Simulation summary

r2SCAN+rVV10 run on pseudomorphic W/Ir(111) (remark: this method missed its lab check on wetting) finished: incremental formation energy per atom of layer 1 vs. unstrained bulk metal (negative values indicate wetting) = 0.19 eV, formation energy per atom of monolayer 2 relative to the unstrained bulk metal = 0.42 eV, formation energy per atom of monolayer 3 relative to the unstrained bulk metal = 0.51 eV, difference in surface energy between the 1 ML-covered and clean substrate, film atoms referenced to the bulk metal = 0.49 J/m^2, mean adatom binding energy in the first ML, gas-phase atom reference (positive = bound) = 8.16 eV, energy per atom to bury the first monolayer beneath the top substrate layer = -0.99 eV
HSE06 on r2SCAN geometries run on amorphous-phase InGaZnO4, Zn atom (bonded to 4 O; 3.84 Å from the defect) at interstitial H (charge +1; as a hydroxyl; nearest metals Zn at 2.4 Å, Zn at 2.5 Å, Zn at 2.6 Å, In at 2.7 Å and Zn at 2.9 Å) (remark: such values missed their lab check; a learned potential made the glass; includes a lasting rearrangement of the glass) finished: electric quadrupole interaction constant C_Q(⁶⁷Zn) = -28.0 MHz
transition-state theory on RPBE with r2SCAN+rVV10's prefactor run on single Mo adatom on a single pseudomorphic layer of W on Ta(110) (remark: not checked against measurements; the added element's arrangement is assumed) finished: per-path rate constant for hopping in the lowest-barrier direction at 25 °C = 0.0023 s⁻¹, per-path rate constant for hopping in the lowest-barrier direction at 100 °C = 2.6 s⁻¹, per-path rate constant for hopping in the lowest-barrier direction at 250 °C = 7800 s⁻¹, per-path rate constant for hopping in the lowest-barrier direction at 400 °C = 670000 s⁻¹
r2SCAN + harmonic transition-state theory run on an N dangling bond (backed by three Ga) near the interface of SiO2 on GaN(1-100), 0.7 Å into the GaN from interface 2, total charge 0, reaction: N• + H2 → N-H + H (remark: one path at one site in one model; only H's modes are counted; no tunnelling; not checked against measurements) finished: deuterium kinetic isotope effect (kH/kD) on the forward rate constant at 125 °C = 2.5, deuterium kinetic isotope effect (kH/kD) on the forward rate constant at 400 °C = 2.1, KIE (kH/kD) of the reverse reaction at 125 °C = 2.0, KIE (kH/kD) of the reverse reaction at 400 °C = 1.7
HSE06 + one-dimensional multiphonon theory run on m-zirconium dioxide, Te substitutional on O, 3-coordinate O site, mean O–Zr bond length 2.09 Å, spin-only moments 1 μB (charge +1) and 0 μB (charge 0) (remark: it has rearranged away from the named sites; one charge is never the lowest (negative U); other routes probably dominate; such values missed their lab check badly, and real capture can be far faster) finished: direct MPE electron capture cross section at 300 K (initial charge +1) = 1.4e-19 cm², direct MPE electron capture cross section at 150 K (initial charge +1) = 1.4e-20 cm², direct MPE electron capture cross section at 450 K (initial charge +1) = 1.1e-18 cm², Cn (300 K, direct multiphonon capture, defect charge q = +1 before capture) = 9.2e-13 cm³/s, activation energy of the electron capture cross-section near 300 K, charge state +1 = 0.12 eV
scalar-relativistic r2SCAN run on two-atom system of uncharged Ne and Ti in free space, lowest-energy electronic state found finished: energy of the HOMO with the atoms 2.6 Å apart = -2.71 eV, energy of the HOMO with the atoms 2.8 Å apart = -2.74 eV
scalar-relativistic PBE0 run on two-atom system of uncharged Kr and I in free space, head-on approach along the lowest potential curve found, at the stated c.m. energy (remark: not checked against measurements) finished: distance of closest approach at 1 eV = 2.570 Å, distance of closest approach at 3 eV = 2.274 Å, distance of closest approach at 10 eV = 1.922 Å, distance of closest approach at 30 eV = 1.587 Å, distance of closest approach at 100 eV = 1.244 Å, distance of closest approach at 300 eV = 0.951 Å
TASK run on H_i point defect near the interface of a-Al2O3 on a-InGa3Zn2O8, on the a-InGa3Zn2O8 side, 1.4 Å from interface 2, bonds: 1 O at charge +1, 2 Ga at charge -1 (remark: one site in one model; one charge is only metastable; the same calculation in HSE06 missed its lab check) finished: thermodynamic transition level ε(+1/0) relative to the valence band maximum of amorphous InGa3Zn2O8 = 4.68 eV
DD-RSH-CAM run on wurtzite AlN (P63mc), Ga on Al's site finished: sole stable charge state = 0.00 e
TASK on r2SCAN geometries run on 3C-SiC (space group F-43m) with 0.926% of the Si atoms replaced by Sb (4.5×10²⁰ cm⁻³), neutral dopants in a periodic supercell, undoped r2SCAN lattice parameters, without SOC (remark: not checked against measurements) finished: Fermi level position above the CBM (pristine host, same electron density, compensating jellium) = 0.325 eV
rev-vdW-DF2//r2SCAN+rVV10 run on bare (110) face of tungsten, tetrakis(tert-butoxo)hafnium adsorbed on a full inhibitor layer of acetic acid (bound by AcOH → C2H3O2* + ½ H2; 7.4 per nm²), in-plane cell area 1.48 nm² (remark: not checked against measurements) finished: molecular ΔE_ads (negative for binding) = -0.62 eV
r2SCAN+rVV10 run on HCOOH adsorbed on the amorphous Al2O3 surface carrying 7.2 OH per square nanometre, molecular adsorption, coverage 0.90 nm⁻² (remark: one small patch, and a learned potential made the glass; the surface is metastable, as it has a lower form; at best metastable, as a reacted form is lower in r2SCAN+rVV10) finished: Q_Bader(adsorbate), net = -0.06 e, adsorption-induced vacuum level shift = -0.39 eV
ωB97M-V//ωB97X-D3(BJ) run on gas-phase ion-pair formation e⁻ + HfF4(NCMe) → HfF3(NCMe)⁺ + F⁻ + e⁻, NCMe: acetonitrile (remark: not checked against measurements) finished: thermochemical reaction threshold ΔE(0 K) = 9.03 eV
HSE06 on r2SCAN+rVV10 geometries run on m-HfO2 (110) slab in vacuum (P21/c, 8 cation layers), O adatoms bound as peroxide, 1 per 38 Å² on each surface (remark: this method missed its lab check; the k-mesh can miss a band edge) finished: IP (bulk VBM, average of both sides) = 7.30 eV
HSE06-D3//r2SCAN+rVV10 run on HfCp2Cl2 adsorbed on dried amorphous SiO2, with strained, exposed Si and 1.4 free OH per nm², molecular adsorption, coverage 0.69 nm⁻² (remark: the same calculation in r2SCAN+rVV10 missed its lab check; one small patch, and a learned potential made the glass; the surface is metastable, as it has a lower form) finished: Ead (negative values indicate attraction to the surface) = -1.26 eV
HSE06 run on 4H-silicon carbide (P63mc, hexagonal), Tc substitutional on Si, charge-state-specific ground-state geometry (remark: not checked against measurements) finished: defect relaxation volume in charge state -1 at EF = E_VBM = 6.8 Å³, relaxation volume (charge state -1, electron reservoir at the CBM) = 6.4 Å³, gradient of formation energy against tensile biaxial strain, (001) plane, charge -1, p-type limit (EF at VBM) = -147 meV/%, strain sensitivity of the charged-state formation energy at the VBM, q = -1, uniaxial tensile stress along [100], signed per unit tensile strain = -58 meV/%